{"compound": "A-La2O3", "system": "F_O–N_O, q = 0, 6- and 4-fold O sites, Cs symmetry", "method": "HSE06 at r2SCAN's lattice", "average distance between the defect N atom and 4 neighboring La atoms [Å]": 2.350, "average distance between the defect F atom and 6 neighboring La atoms [Å]": 2.812}